Calculated properties

1. ordered Cd0.5Zn0.5S in #216, neutral S self-interstitial, vs. pure elements, 32 atoms/cell: PET-OMAD-S (machine-learned potential) defect formation energy 1.67 eV
2. Mn5Si (manganese silicide) in #123: PBEsol density of states within about 0.2 eV of the Fermi level 1.097 states/eV per atom, spin polarisation near the Fermi level 42.99 %, shear modulus (Hill average) 128.6 GPa, Young's modulus (Hill average) 332.6 GPa, elastic constant C11 404.9 GPa, elastic constant C12 175.2 GPa
3. RbBe4As3 (rubidium beryllium arsenide) in #123, neutral As vacancy (8-fold site), vs. pure elements, 64 atoms/cell: r2SCAN (remark: doubtful) defect formation energy 3.18 eV
4. Al3PAs2 in #119, neutral P self-interstitial, 30-atom host supercell: r2SCAN largest shift of a host atom 1.226 Å
5. intermetallic VNiGa in #194, neutral antisite Ga on the Ni sublattice, vs. pure elements, 36 atoms/cell: HSE06 (remark: doubtful: it includes the strain energy of another functional's geometry) defect formation energy 0.53 eV
6. In2Ga5P7 (indium gallium phosphide) in #8, substitutional Cd on the In site (site 2 of 2), 1 of 4 replaced: LDA (remark: doubtful: it includes the strain energy of another functional's geometry) substitution energy 0.90 eV
7. intermetallic TaMo15 in #221, neutral antisite Ta on the Mo sublattice (site 1 of 4), 32-atom host supercell: r2SCAN mean outward shift of the defect site's first shell of neighbours 0.023 Å, largest shift of a host atom 0.023 Å
8. BeH2O2 in #19, substitutional B on the Be site, 1 of 8 replaced: PBEsol (remark: doubtful: the cell isn't fully relaxed) substitution energy 4.23 eV
9. sodalite-type tetracalcium trialuminate, substitutional Nb on the Ca site, 1 of 8 replaced: HSE06 theoretical widest gap near the Fermi level 3.042 eV, theoretical gap between filled and empty levels 1.418 eV, net spin moment of the cell 3 μB, largest spin moment on one atom 1.816 μB
10. Cu2GeTe3 (copper germanium telluride) in #8: r2SCAN+SOC density of states within about 0.4 eV of the Fermi level 0.192 states/eV per atom
11. intermetallic Ti3Co2Al3 in #189: HSE06 density of states within about 0.2 eV of the Fermi level 0.162 states/eV per atom
12. Sr2NbO4 (strontium niobium oxide) in #139, substitutional Zr on the Nb site, 1 of 5 replaced: PBEsol density of states within about 0.4 eV of the Fermi level 0.300 states/eV per atom
13. Zr3GeO8 in I-42m: DD-r2SCANH theoretical widest gap near the Fermi level 6.484 eV, theoretical gap between filled and empty levels 6.484 eV
14. Mn3CrAl4B4 (manganese chromium aluminum boride) in #8: RPA@r2SCAN (remark: doubtful: it includes the strain energy of another functional's geometry) energy of formation -0.33 eV/atom
15. WMo4S4Se6, sheet: LDA (remark: doubtful) ionization energy 6.01 eV
16. Ca3YHf2As6 (calcium yttrium hafnium arsenide) in #12, neutral Ca vacancy (site 2 of 2), 36-atom host supercell: HSE06 density of states within about 0.4 eV of the Fermi level 0.301 states/eV per atom